PdSe₂ in Pbca, orthorhombic, iridium incorporated on the palladium sublattice (Ir_Pd), 1 of 8 replaced by TM -> calculated E_gap (HOMO-LUMO) 0.000 eV
Hg in P6₃/mmc, hexagonal by HSE -> calculated E_gap (HOMO-LUMO) 0.000 eV
In₄Ga₃Sb₇ in I4̄m2, tetragonal, neutral gallium interstitial (Gaᵢ), 28-atom simulation cell by r2SCAN+D3(BJ)-ATM -> calculated E_gap (HOMO-LUMO) 0.000 eV
cubic double perovskite Sr₂AlNbO₆, indium incorporated on the niobium sublattice (In_Nb), 1 of 4 replaced by r2SCANh -> calculated E_gap (HOMO-LUMO) 0.000 eV
ordered In₀.₇₅Al₀.₂₅P₀.₅As₀.₅ in C2, monoclinic, neutral aluminum antisite on the arsenic site (Al_As), 32-atom simulation cell by HSE03 -> calculated E_gap (HOMO-LUMO) 0.000 eV, largest local magnetic moment (spin contribution) 0.000 μ_B
In6P3AsSb2 in Pm, Se substituting for P (site 2 of 3), 1 in 6 by HSE -> calculated E_gap (HOMO-LUMO) 0.000 eV
Ba2ZnBi2 in C2/c, In substituting for Zn, 1 in 6 by GGA-PBEsol -> calculated E_gap (HOMO-LUMO) 0.000 eV
Cs₂IrF₂Br₄ in C2/m, monoclinic, aluminum incorporated on the iridium sublattice (Al_Ir), 1 of 4 replaced by HISS -> calculated E_gap (HOMO-LUMO) 0.909 eV, total spin magnetic moment of the cell 4 μ_B, largest local magnetic moment (spin contribution) 1.121 μ_B